Calculated properties

Calculations on the Cl<sub>6</sub>CsPtRb(110) surface (No. 216) (3.7 Å thin film) with GGA-PBEsol (remark: doubtful: it includes the strain energy of another functional's geometry) yield a surface energy of 0.19 J/m².

With GGA-PBEsol, we obtain for the S<sub>2</sub>SeZn<sub>3</sub>(11-20) surface (No. 156) (5.8 Å thin film) a surface energy of 0.50 J/m².

Calculations on the AlGaP<sub>2</sub>(11-20) surface (No. 160) (5.8 Å thin film) with GGA-PBEsol yield a surface energy of 0.99 J/m².

Calculations on the Hf<sub>2</sub>N<sub>3</sub>Nb(001) surface (No. 71) (14.2 Å thin film) with SevenNet-l3i5 (machine-learned potential) yield a surface energy of 2.25 J/m².

With PET-MAD-S 1.6 (machine-learned potential), we obtain for the (110) surface of TiTaNbC3 (I4mm) (4.4 Å film) a surface energy of 1.93 J/m².

With SevenNet-l3i5 (machine-learned potential), we obtain for the arsenopyrite-type FeSSb(010) surface (8.8 Å thin film) a surface energy of 0.66 J/m².

With rev-vdW-DF2, we obtain for the C<sub>3</sub>HfNbTa(010) surface (No. 44) (9.0 Å thin film) (remark: doubtful: it includes the strain energy of another functional's geometry) a surface energy of 1.90 J/m².

Calculations on the (001) surface of RuPtGeSi (P21) (14.8 Å film) with PET-OMat-S (machine-learned potential) yield a surface energy of 1.34 J/m².

With MS2, we obtain for the (100) surface of In2SeS (Pmn21) (8.1 Å film) (remark: doubtful: it includes the strain energy of another functional's geometry) a surface energy of 0.21 J/m².

Calculations on the chalcopyrite copper indium sulfide(110) surface (5.9 Å thin film) with CHGNet 0.3.0 (machine-learned potential) yield a surface energy of 0.21 J/m².

With GGA-PBE, we obtain for the MoN<sub>2</sub>Ti(10-10) surface (No. 164) (9.8 Å thin film) (remark: doubtful: it includes the strain energy of another functional's geometry) a surface energy of 1.91 J/m².

Calculations on the Ag<sub>2</sub>Mg(001) surface (No. 71) (17.7 Å thin film) with r²SCAN (remark: doubtful: it includes the strain energy of another functional's geometry) yield a surface energy of 1.14 J/m².

Calculations on the CGe<sub>4</sub>Si<sub>5</sub>(11-20) surface (No. 160) (7.5 Å thin film) with GGA-PBEsol yield a surface energy of 0.86 J/m².

Calculations on the (111) facet of Li<sub>3</sub>As (lithium arsenide) (No. 221) (6.8 Å thin film) with r²SCAN (remark: doubtful: it includes the strain energy of another functional's geometry) yield a surface energy of 0.42 J/m².

Calculations on the AlAs<sub>2</sub>B<sub>3</sub>P<sub>2</sub>(010) surface (No. 8) (3.4 Å thin film) with GGA-PBE (remark: doubtful: it includes the strain energy of another functional's geometry) yield a surface energy of 0.60 J/m².

Calculations on the AuPd<sub>2</sub>(001) surface (No. 63) (7.9 Å thin film) with GGA-PBEsol yield a surface energy of 1.71 J/m².

With SevenNet-l3i5 (machine-learned potential), we obtain for the Bi<sub>2</sub>In<sub>2</sub>Ni<sub>3</sub>(001) surface (No. 12) (10.4 Å thin film) a surface energy of 0.52 J/m².

With GGA-PBEsol, we obtain for the AlAs<sub>2</sub>In<sub>2</sub>Sb(11-20) surface (No. 156) (6.5 Å thin film) a surface energy of 0.59 J/m².

Calculations on the (010) facet of HfZrO<sub>4</sub> (HZO) (No. 59) (5.4 Å thin film) with MACE-MPA-0 (machine-learned potential) yield a surface energy of 1.58 J/m².

Calculations on the marcasite iron ditelluride(001) surface (No. 58) (9.6 Å thin film) with optB88-vdW (remark: doubtful: it includes the strain energy of another functional's geometry) yield a surface energy of 1.12 J/m².

With DFT-LDA, we obtain for the Rh2O3(II)-type alumina(100) surface (7.1 Å thin film) (remark: doubtful: it includes the strain energy of another functional's geometry) a surface energy of 1.56 J/m². Experimentally, Al2O3 (phase not stated) has a mean surface energy of 0.9 J/m².

With GGA-PBE, we obtain for the InLiO(110) surface (No. 123) (10.7 Å thin film) a surface energy of 0.38 J/m².

With WC, we obtain for the body-centered cubic tungsten(110) surface (6.8 Å thin film) (remark: doubtful: it includes the strain energy of another functional's geometry) a surface energy of 3.61 J/m². Measurements on W (Im-3m) find a mean surface energy of 2.8 J/m² (crystal-vapor).

Calculations on the (10-10) surface of wurtzite BP (P63mc) (5.5 Å film) with r²SCAN (remark: doubtful: it includes the strain energy of another functional's geometry) yield a surface energy of 1.55 J/m².

With GGA-PBE, we obtain for the AgPd<sub>2</sub>Ti(100) surface (No. 59) (9.2 Å thin film) a surface energy of 1.31 J/m².

Calculations on the (110) surface of tetragonal GeS2 (I-42d) (9.8 Å film) with MS2 (remark: doubtful: it includes the strain energy of another functional's geometry) yield a surface energy of 0.59 J/m².

With r²SCAN, we obtain for the chalcopyrite silver aluminum sulfide(110) surface (9.9 Å thin film) (remark: doubtful: it includes the strain energy of another functional's geometry) a surface energy of 0.56 J/m².

Calculations on the Fe<sub>2</sub>HfW(110) surface (No. 123) (4.2 Å thin film) with GGA-PBEsol (remark: doubtful) yield a surface energy of 2.30 J/m².

With GGA-PBE, we obtain for the rock salt titanium nitride(110) surface (8.9 Å thin film) (remark: doubtful: it includes the strain energy of another functional's geometry) a surface energy of 2.60 J/m².

With GGA-PBEsol, we obtain for the (11-20) surface of MoP (P-6m2) (9.6 Å film) a surface energy of 2.73 J/m².

With PET-OMat-S (machine-learned potential), we obtain for the CSi<sub>2</sub>(100) surface (No. 44) (4.8 Å thin film) a surface energy of 1.78 J/m².

Calculations on the beta-silicon nitride(0001) surface (No. 176) (7.3 Å thin film) with PET-OMAD-S (machine-learned potential) yield a surface energy of 2.83 J/m². Measurements on Si3N4 (phase not stated) find a mean surface energy of 1.8 J/m² (clean powder surface).